With DFT (LDA), we obtain for a (11-20) slab of TiP [P6<sub>3</sub>/mmc, No. 194] (6.9 Å slab) (remark: doubtful: it includes the strain energy of another functional's geometry) a surface energy per unit area of 2.07 J/m².
Calculations on a (110) slab of zircon-type LuVO<sub>4</sub> (10.0 Å slab) with DFT-PBE yield a surface energy per unit area of 0.73 J/m².
Calculations on a (10-10) slab of Sn<sub>3</sub>SSe<sub>2</sub> [P-3m1, No. 164] (14.4 Å slab) with DFT-PBE (remark: doubtful: it includes the strain energy of another functional's geometry) yield a surface energy per unit area of 0.20 J/m².
With DFT-PBEsol, we obtain for a (010) slab of TiMo<sub>3</sub>N<sub>2</sub> [Imm2, No. 44] (6.3 Å slab) a surface energy per unit area of 2.20 J/m².
With DFT-PBE, we obtain for the (100) surface of TiVW2N2 [Imm2] (6.3 Å film) a surface energy per unit area of 1.93 J/m².
With DFT-PBEsol, we obtain for the (010) surface of VTaO4 [Cmmm] (6.7 Å film) a surface energy per unit area of 0.54 J/m².
Calculations on a (11-20) slab of PtAu [P-6m2, No. 187] (4.2 Å slab) with DFT (LDA) yield a surface energy per unit area of 2.33 J/m².
Calculations on a (110) slab of MnFeNi<sub>2</sub> [Pmmm, No. 47] (6.0 Å slab) with DFT-PBEsol (remark: not the ground state) yield a surface energy per unit area of 2.45 J/m².
With SevenNet-0 (machine-learned potential), we obtain for a (11-20) slab of Si<sub>2</sub>CGe [P3m1, No. 156] (8.6 Å slab) a surface energy per unit area of 0.51 J/m².
Calculations on a (100) slab of MgZn<sub>4</sub>S<sub>5</sub> [I-4, No. 82] (17.1 Å slab) with DFT-PBEsol yield a surface energy per unit area of 1.00 J/m².
Calculations on the (11-20) surface of InNbSi2 [R3m] (5.2 Å film) with PET-MAD-S 1.6 (machine-learned potential) yield a surface energy per unit area of 1.01 J/m².
Calculations on a (110) slab of NaCl (11.9 Å slab) with revPBE (remark: doubtful: it includes the strain energy of another functional's geometry) yield a surface energy per unit area of 0.23 J/m². Experimentally, NaCl (Fm-3m) has a surface energy of 0.3 J/m² (single crystal).
With rSCAN, we obtain for a (001) slab of LiScO<sub>2</sub> [P4<sub>1</sub>2<sub>1</sub>2, No. 92] (6.6 Å slab) (remark: doubtful: it includes the strain energy of another functional's geometry) a surface energy per unit area of 1.35 J/m².
Calculations on the (010) surface of Hf4ZrN5 [Immm] (6.8 Å film) with DFT-PBE yield a surface energy per unit area of 1.44 J/m².
With PET-OMat-S (machine-learned potential), we obtain for a (010) slab of TlTaS<sub>3</sub> [Pnma, No. 62] (3.5 Å slab) a surface energy per unit area of 0.14 J/m².
Calculations on a (100) slab of WMoSi<sub>4</sub> [C2/m, No. 12] (11.7 Å slab) with DFT-PBE (remark: doubtful: it includes the strain energy of another functional's geometry) yield a surface energy per unit area of 2.43 J/m².
Calculations on the (111) surface of fluorite-type CoSi2 [Fm-3m] (15.3 Å film) with DFT (r2SCAN) yield a surface energy per unit area of 1.67 J/m².
Calculations on a (010) slab of orthorhombic LaTaO<sub>4</sub> (7.3 Å slab) with DFT-PBE (remark: doubtful: it includes the strain energy of another functional's geometry) yield a surface energy per unit area of 0.73 J/m².
Calculations on a (11-20) slab of w-BN [P6<sub>3</sub>mc, No. 186] (12.8 Å slab) with DFT-PBEsol (remark: doubtful: it includes the strain energy of another functional's geometry) yield a surface energy per unit area of 2.52 J/m².
With DFT-PBE, we obtain for the (110) surface of orthorhombic tridymite (SiO2) [C2221] (4.4 Å film) (remark: doubtful: it includes the strain energy of another functional's geometry) a surface energy per unit area of 0.55 J/m². When SiO2 (amorphous) is measured, the mean surface energy is 0.259 J/m² (296 K, surface enthalpy, dried precipitated silica gel, heat of solution calorimetry).
With vdW-DF-cx, we obtain for a (101) slab of Ni<sub>2</sub>B [I4/mcm, No. 140] (4.8 Å slab) (remark: doubtful: it includes the strain energy of another functional's geometry) a surface energy per unit area of 2.75 J/m².
With PET-OMat-S (machine-learned potential), we obtain for a (100) slab of FeNiB<sub>2</sub> [Pmn2<sub>1</sub>, No. 31] (4.6 Å slab) a surface energy per unit area of 2.79 J/m².
Calculations on a (100) slab of BaSrCuO<sub>3</sub> [C2/m, No. 12] (13.0 Å slab) with DFT-PBE yield a surface energy per unit area of 0.42 J/m².
With PW91, we obtain for a (100) slab of BiSbSe<sub>3</sub> [Pnma, No. 62] (11.6 Å slab) (remark: doubtful: it includes the strain energy of another functional's geometry) a surface energy per unit area of 0.04 J/m².
Calculations on a (010) slab of PtNiGeSi [Pmc2<sub>1</sub>, No. 26] (17.6 Å slab) with DFT-PBEsol yield a surface energy per unit area of 2.11 J/m².
Calculations on a (010) slab of TiMo [Cmmm, No. 65] (7.0 Å slab) with DFT (r2SCAN) yield a surface energy per unit area of 2.36 J/m².
With PBE+D3(BJ), we obtain for a (0001) slab of Na3As-type Na<sub>3</sub>Sb (19.1 Å slab) (remark: doubtful: it includes the strain energy of another functional's geometry) a surface energy per unit area of 0.42 J/m².
Calculations on the (10-10) surface of Ni2Ge [P63/mmc] (6.9 Å film) with DFT (LDA) (remark: doubtful: it includes the strain energy of another functional's geometry) yield a surface energy per unit area of 2.16 J/m².
Calculations on a (11-20) slab of NaTaN<sub>2</sub> [R-3m, No. 166] (6.2 Å slab) with DFT-PBEsol yield a surface energy per unit area of 1.50 J/m².
Calculations on a (110) slab of coloradoite (HgTe) (7.1 Å slab) with PET-OMat-S+D3(BJ) (machine-learned potential) yield a surface energy per unit area of 0.29 J/m².
With DFT-PBEsol, we obtain for the (100) surface of Mg2SnSiN4 [I-4] (4.7 Å film) (remark: doubtful: it includes the strain energy of another functional's geometry) a surface energy per unit area of 1.62 J/m².
Calculations on a (100) slab of Y<sub>2</sub>Pd<sub>2</sub>Pb [P4/mbm, No. 127] (7.7 Å slab) with DFT (r2SCAN) yield a surface energy per unit area of 1.24 J/m².